Computed values

Task: estimate the PBE0-D3(BJ) result for gaseous TiCl3(OH).
Answer: central-atom-to-ligand Ti-Cl distance 2.180 Å, central-atom-to-ligand Ti-O distance 1.748 Å, IAO charge on the central Ti 1.29 e and net Bader charge on the Ti center 2.16 e

Q: What does ωB97M-V without VV10//ωB97X-D3(BJ) give for gaseous GeMe3(CH2tBu) (name: trimethyl(neopentyl)germane)?
A: The molecular dipole moment is 0.12 D.

Task: estimate the rev-vdW-DF2 result for the reaction Mo(OH)F4* + H* → MoF4* + H2O* on Mo(110) (remark: this method puts whole depositions too far uphill).
Answer: ΔE_rxn (species adsorbed separately) 0.91 eV

Q: What does PBE0-D3(BJ)/SMD//B3LYP-D4 with 12 explicit outer waters give for the aqueous-phase complex formation equilibrium [In(H2O)6]³⁺ + NO3⁻ ⇄ [In(NO3)(H2O)5]²⁺ + H2O (ligand, in any protonation state: nitrate) (remark: the same calculation in ωB97M-V/SMD missed its lab check; the method's mean absolute error on like measurements is 2.2 log units)?
A: The log₁₀ K_bind (25 °C) is -0.9.

Q: What does harmonic transition-state theory on RPBE//rev-vdW-DF2 give for the reaction RuF2* + H* → RuF* + HF* on Ru/Si-terminated CsCl-type RuSi(110)?
A: The lg(kf/s⁻¹) at 200 °C, site-normalised, unit coverages is 7.5, the lg(kf/s⁻¹) at 300 °C, site-normalised, unit coverages is 8.5, the lg(kf/s⁻¹) at 400 °C, site-normalised, unit coverages is 9.2 and the log10 kb (s⁻¹ per site, unit coverages) at 300 °C is 3.5.

Q: What does r²SCAN+rVV10 give for SiHCl3 adsorbed on Si(100)-(2×1), with one Cl on each dimer atom (1.18 nm² cell)?
A: The dipole moment change per cell upon adsorption (positive end outward = positive) is 0.12 e Å, the ΔZPE for adsorption is 0.01 eV and the ΔS_ads (harmonic, 250 °C, 1 bar) is -148 J/(mol K).

Q: What does r²SCAN+rVV10 give for Cu/Ru(0001) (single adatom) (remark: this method missed its lab check on barriers; the program warned about an electronic state)?
A: The adatom migration barrier for hopping in the most favourable direction is 0.125 eV.

Q: What does ωB97M-V//PBE0-D3(BJ) in PySCF give for the gas-phase reaction Rh(C2H4)2(acac) → Rh(C2H4)(acac) + C2H4 (acac: acetylacetonate) (remark: not checked against measurements)?
A: The ΔH_298K of reaction is 162.9 kJ/mol.

Q: What does r²SCAN+rVV10 give for the band of the Al-O stretch of OH bonded to two Al and Hf (mixed with the skeletal bend at Al bonded to six O; motion of the slab's own bonds; one mode per cell) at the reacting site after the step O-H* + HfI4 → O-HfI3* + HI on (0001)-oriented α-Al2O3 with a hydroxylated surface (15.3 bridging OH sites/nm²) (in-plane cell area of 1.4 nm²) (remark: such values missed their lab check in r2SCAN+rVV10; the product may have lower forms; less sure, as it couples to atoms that were held)?
A: The wave number (harmonic) is 632 cm⁻¹ and the ω_harm (D in place of H) is 595 cm⁻¹.

Q: What does DD-PBE0 on r²SCAN+rVV10 geometries give for rutile-type TiO2 with 1 Al on the Ti sublattice and 1 F on the O sublattice per 8-formula-unit cell (lowest-energy arrangement considered, 0% biaxial epitaxial strain, (110) film, space group Cm, No. 8) (remark: not checked against measurements)?
A: The computed electronic band gap is 3.45 eV.

Task: estimate the r²SCAN+rVV10 result for a surface C atom (bonded to 3 H, and to Cl of the adsorbate; 0.4 Å below the adsorbate-free surface's top heavy atom) beside reacted ClF3 (split into CH3Cl (with CH3 from the slab, with no bond to the surface), CH3F (with CH3 from the slab, with no bond to the surface) and 2 × F (on Si)) on trimethylsilylated α-cristobalite SiO2(101) (2.4 OSiMe3/nm², 2.4 OH/nm²) (coverage = 0.61/nm2) (remark: one of several forms of this termination; other products may be lower).
Answer: bond length d(C-H) 1.09 Å and C–Cl bond length to the adsorbate 1.79 Å

Task: estimate the PBEsol (partly with r²SCAN force constants) + T-matrix result for C-site Ge (Ge_C) in 4H-silicon carbide (4H, hexagonal C site, charge state +1, 1 unpaired electron) (remark: not checked against measurements; the defect's scattering is probably a little low; a weak resonance can come from the cell's size; leaves out scattering by the defect's spin or reorientation; rough, as its electronic state depends on the k-points; sensitive to a small gap between the defect's levels).
Answer: resonant frequency of phonon–defect scattering 4.6 THz